- *RuCl₄ + *AlCl₃ → *AlCl₄ + *RuCl₃ on the mixed Al/Ru-terminated RuAl(110) surface: harmonic transition-state theory on optB88-vdW//rev-vdW-DF2 (remark: the same calculation in rev-vdW-DF2 missed its lab check on barriers; close to its periodic image, so may depend on the cell's size; only an estimate, as no saddle converged; further bonds break past the saddle) log10 of the site-normalized forward rate constant in s⁻¹ at unit coverages, 200 °C 4.8, log10 of the site-normalized forward rate constant in s⁻¹ at unit coverages, 300 °C 6.3, log10 of the site-normalized forward rate constant in s⁻¹ at unit coverages, 400 °C 7.4, log10 of the backward rate constant in site⁻¹ s⁻¹ at 300 °C and unit coverages 12.9
- reaction AlH3(N(CH3)3)* → AlH3* + N(CH3)3* on Rh(111) precovered with 1.9 acac per nm², 1.57 nm² cell, acac: acetylacetonate: harmonic transition-state theory on RPBE//rev-vdW-DF2 (remark: it may split as it lands; the barrier may be too high, as the path starts above the reactants' lowest state; only an estimate, as no saddle converged; may be too fast, as any rise to the separated fragments isn't counted) log₁₀ of the forward rate constant k_f (s⁻¹) at 200 °C -12.2, log₁₀ of the forward rate constant k_f (s⁻¹) at 300 °C -7.8, log₁₀ of the forward rate constant k_f (s⁻¹) at 400 °C -4.7